DD-r²SCAN gives the point defect Au_Ge in germanium-I (overall spin moment 0 μB when the defect charge is -1, 1 μB when it is -2) (remark: the spin is unsure) an offset ΔQ of the potential energy curve minima for charge states -1 and -2 of 2.22 amu^½ Å and a maximum atomic displacement between charge states -1 and -2 of 0.08 Å.
scalar-relativistic PBE0 gives an isolated system of one neutral calcium atom and one neutral lanthanum atom (lowest state found, head-on (180° c.m. scattering), c.m. energies) (remark: not checked against measurements) an apsis of the collision at 1000 eV of 0.607 Å and an apsis of the collision at 3000 eV of 0.4224 Å.